First-principles data

r2SCAN+rVV10 predicts that Cl6K2RbRh (space group Pmmn, No. 59) has a mean Bader basin volume (Rb) of 27.4 Å³, a mean Bader basin volume (K) of 21.6 Å³, a mean Bader basin volume (Rh) of 13.1 Å³ and a mean Bader basin volume (Cl) of 30.7 Å³.